First-principles data

At the r2SCAN level, Tm on top of CdZnTe2 (110) shows an interfacial energy per unit area (γ_int) of -2.08 J m-2.

According to r2SCAN+rVV10, cubic HfO2 (110) (distorted by relaxation) on cubic TiC (100) (remark: this method missed its lab check) has a normal component of the film's electronic dielectric tensor of 4.93.

At the r2SCAN+rVV10 with HSE06 band edges level, Cu (111) in contact with 4H-type SiC (11−20) shows an electron injection barrier of 1.59 eV. In experiments on Cu on SiC (6H), the Schottky barrier for electrons is 1.26 eV ((0001) face, laterally homogeneous, image-force corrected, I/V).

According to r2SCAN+rVV10 with HSE06 band edges, 1L h-BN/Ag (100) has an electron injection barrier of 2.436 eV and a hole injection barrier of 3.185 eV.

At the r2SCAN+rVV10 level, cubic TiIr3 (100) on stannite-type Cu2CdSnTe4 (001) shows a d_min (film–substrate) of 2.56 Å and an interface dipole (ID) of 0.27 eV.

At the r2SCAN+rVV10 with HSE06 band edges level, the B1 LiF (100)/rhombohedral InSe (0001) heterointerface shows a valence band offset (film relative to the substrate) of -3.44 eV and a conduction band offset (film relative to the substrate) of 7.28 eV.

At the r2SCAN+rVV10 level, C49 HfGe2 (010) on tetragonal Ba3In2O6 (001) shows a d_min (film–substrate) of 1.87 Å and an interface dipole (ID) of 0.90 eV.

At the r2SCAN with HSE06 band edges level, PtSn2 on top of InP (110) (remark: this method failed its lab check) shows an electron injection barrier of 0.44 eV and a hole injection barrier of 0.90 eV.

At the r2SCAN with HSE06 band edges level, InBi on GaP(110) (remark: this method failed its lab check) shows an electron injection barrier of 1.47 eV and a hole injection barrier of 0.77 eV.

According to r2SCAN with HSE06 band edges, the crystalline Ru3Ta/amorphous Al2O3 interface, with 4.5 interfacial O atoms per nm² (remark: a learned potential made the glass; doubtful) has a hole injection barrier of 3.94 eV.

According to r2SCAN with HSE06 band edges, Sc3CoC4 on diamond(001) (remark: this method failed its lab check) has an electron injection barrier of 3.90 eV and a hole injection barrier of 1.39 eV.

According to r2SCAN, the Co3Al/amorphous Al2O3 interface (remark: a learned potential made the glass; this method failed a lab check: effective work function on HfO₂) has an effective workfunction Φ_eff of 4.018 eV.

According to r2SCAN+rVV10, I4/mmm TiH2(101) on P-3m1 NiTe2(0001) has a work per unit area to separate the interface into two free surfaces of 1.01 J m-2, a d_min (film–substrate) of 2.54 Å and a Φ(film) − Φ(substrate) of -0.49 eV.

At the r2SCAN+rVV10 level, cubic YP (100) on SiO2 (001) [P4_12_12] shows a d_min (film–substrate) of 2.08 Å.

At the r2SCAN level, Be substituting for Al or Ga at the Al0.25Ga0.75As/GaAs(001) interface (1.56×10¹⁴ cm⁻²) shows a segregation energy from bulk GaAs of 0.03 eV, a segregation energy from bulk Al0.25Ga0.75As of -0.05 eV and a dopant energy in bulk Al0.25Ga0.75As relative to bulk GaAs of 0.08 eV.

According to r2SCAN+rVV10, the tetragonal InGaAs2 (100) [zincblende (110)]/cubic GaAs (110) heterointerface (remark: not checked against measurements) has a valence band offset (film relative to the substrate) of 0.14 eV and a conduction band offset (film relative to the substrate) of -0.55 eV.

At the r2SCAN+rVV10 with dielectric-dependent hybrid r2SCAN band edges level, the cubic CdSe (110)/cubic ZnTe (110) heterointerface (remark: this method missed its lab check) shows a conduction band offset (film relative to the substrate) of -1.47 eV. In experiments on the interface of ZnTe with CdSe, the conduction band offset is 1.35 eV (ZnTe's edge is the higher, film).

At the r2SCAN+rVV10 level, cubic InP (110) on cubic Cu3VS4 (110) shows a work per unit area to separate the interface into two free surfaces of 0.83 J m-2, a d_min (film–substrate) of 2.19 Å and an interface dipole (ID) of -0.62 eV.

According to r2SCAN, RhTe on ZnTe(001) has an interfacial energy per unit area (γ_int) of 0.45 J m-2.

At the r2SCAN with HSE06 band edges level, SrSi on top of H-terminated diamond (110) (remark: this method failed its lab check) shows an electron injection barrier of 3.33 eV and a hole injection barrier of 1.97 eV.

At the r2SCAN+rVV10 level, CsCl-type HoMg (110) on cubic Y2O3 (110) shows a d_min (film–substrate) of 2.14 Å and an interface dipole (ID) of 2.64 eV.

At the r2SCAN+rVV10 with HSE06 band edges level, I4/mcm AgAuF4(100) on P4/nmm SnO(001) shows a valence band offset (film relative to the substrate) of -1.19 eV and a conduction band offset (film relative to the substrate) of 0.87 eV.

According to r2SCAN+rVV10, Ni(111) on Sr-ended SrHfO3(101) (orthorhombic perovskite structure) (remark: this method failed a lab check: a work of adhesion's change between two substrates) has a reversible work per unit area to separate the interface into two free surfaces of 1.45 J m-2, a work of adhesion (limited to the metal's work of cohesion) of 1.45 J m-2 and a contact angle θ of 114 deg.

According to r2SCAN+rVV10, tetragonal CuMnAs (001) on hexagonal Tb (10-10) has a work per unit area to separate the interface into two free surfaces of 2.98 J m-2, a d_min (film–substrate) of 2.66 Å and a Φ(film) − Φ(substrate) of 1.52 eV.

At the HSE06 with spin–orbit coupling level, the Zn0.875Mg0.125S0.375Se0.625/Ge interface on a (110) MgS0.8125Se0.1875 substrate (remark: this method failed a lab check: barrier for electrons) shows a conduction band offset (second layer relative to the first layer) of -0.115 eV.

At the r2SCAN+rVV10 level, Nb(110) on HfSi2(101) (C49 structure) (remark: this method failed its lab check) shows a reversible work per unit area to separate the interface into two free surfaces of 3.62 J m-2, a work of adhesion (limited to the metal's work of cohesion) of 3.62 J m-2 and a contact angle θ of 63 deg.

According to r2SCAN+rVV10 with HSE06 band edges, the hexagonal InN (11-20)/cubic CrN (100) heterointerface has a valence band offset (film relative to the substrate) of -0.48 eV and a conduction band offset (film relative to the substrate) of -1.41 eV.

According to r2SCAN, V3Sb on top of InAlP2 (110) has an interfacial energy per unit area (γ_int) of 1.02 J m-2.

According to r2SCAN+rVV10 with HSE06 band edges, a fcc Cu (100) contact on tetragonal BaTiO3 (100) (remark: this method failed a lab check: a barrier's change between two metals on one substrate) has an electron injection barrier of 0.12 eV and a hole injection barrier of 3.16 eV.

At the r2SCAN+rVV10 level, Pnma SrCO3(001) on Pmc21 ScAlN2(100) [wurtzite (11-20)] shows a work per unit area to separate the interface into two free surfaces of 1.12 J m-2, a d_min (film–substrate) of 2.20 Å and an interface dipole (ID) of -1.64 eV.

At the r2SCAN+rVV10 level, orthorhombic Fe3C (010) on monoclinic La2Si2O7 (001) (remark: this method failed a lab check: work of separation) shows a work per unit area to separate the interface into two free surfaces of 1.44 J m-2.

At the r2SCAN+rVV10 level, tetragonal TiAl3 (101) on chalcopyrite-type ZnSnSb2 (110) (remark: this method failed a lab check: work of separation) shows a work per unit area to separate the interface into two free surfaces of 2.08 J m-2.